DFT results

We ran HSE06 ΔSCF on r2SCAN geometries on the Cl$_{O}$-O$_{i}$ complex in alpha-aluminum oxide (charge +1, atom: Al with 5 O at 1.76 to 2.04 Å and 1 Cl at 2.30 Å, 2.3 Å from the defect) (remark: such values missed their lab check, which had only other elements) and found that its Al 2p core-level shift (CLS) referenced to the ideal bulk crystal is 0.77 eV.